r2SCAN meta-GGA run on amorphous In-Zn oxide (In:Zn = 1:3), O vacancy holding two H (charge +1; as two H on metals; the missing O was bonded to 4 Zn; nearest metals Zn at 1.7 Å, Zn at 2.0 Å, Zn at 2.5 Å, Zn at 3.2 Å and Zn at 3.5 Å) (remark: not checked against measurements; a learned potential made the glass; the structure isn't a minimum in HSE06; this form is never the stable one in HSE06) finished: standard deviation of the whole ESR pattern from In, Ga and H hyperfine splittings = 7.9 mT, standard deviation of the whole ESR pattern from In, Ga and H hyperfine splittings (without the nucleus that adds most) = 4.3 mT, participation ratio of the spin (as a share of a cell of about 150 atoms) = 0.077
LAK on r²SCAN geometries run on a-InGaZnO4 obtained at a quenching rate of 3 K ps⁻¹, O vacancy (charge +1; the missing O was bonded to 1 In, 1 Ga and 2 Zn; nearest metals Ga at 1.9 Å, Zn at 2.0 Å, Zn at 2.3 Å, In at 2.5 Å and Zn at 3.0 Å) (remark: not checked against measurements; a learned potential made the glass; this form is never the stable one in HSE06) finished: standard deviation of the whole ESR pattern from In, Ga and H hyperfine splittings = 58.2 mT, standard deviation of the whole ESR pattern from In, Ga and H hyperfine splittings (without the nucleus that adds most) = 18.5 mT, participation ratio of the spin (as a share of a cell of about 170 atoms) = 0.052
r2SCAN meta-GGA run on a-Ga-Zn-O (cation ratio Ga:Zn = 5:1), interstitial H (charge 0; as H on metal; nearest metals Ga at 2.0 Å, Ga at 2.4 Å, Ga at 2.9 Å, Ga at 3.0 Å and Ga at 3.0 Å) (remark: not checked against measurements; a learned potential made the glass; this form is never the stable one in HSE06) finished: standard deviation of the whole ESR pattern from In, Ga and H hyperfine splittings = 20.7 mT, standard deviation of the whole ESR pattern from In, Ga and H hyperfine splittings (without the nucleus that adds most) = 3.4 mT, participation ratio of the spin (as a share of a cell of about 170 atoms) = 0.023
HSE06 on r²SCAN geometries run on amorphous mixed oxide of indium, gallium and zinc in the atomic proportions 3:2:1, O vacancy (charge +1; the missing O was bonded to 2 In and 1 Ga; nearest metals In at 1.8 Å, In at 2.1 Å, Ga at 2.3 Å, In at 3.0 Å and Ga at 3.4 Å) (remark: not checked against measurements; a learned potential made the glass; it may ionize in a larger cell; this form is never the stable one in HSE06) finished: standard deviation of the whole ESR pattern from In, Ga and H hyperfine splittings = 483.5 mT, standard deviation of the whole ESR pattern from In, Ga and H hyperfine splittings (without the nucleus that adds most) = 29.1 mT, participation ratio of the spin (as a share of a cell of about 170 atoms) = 0.030